Simulation summary

Calculations on Ba2MgIn [Fm-3m] with DFT (r2SCAN) yield a NN Ba–In separation of 3.72 Å and a NN Ba–Mg separation of 3.72 Å.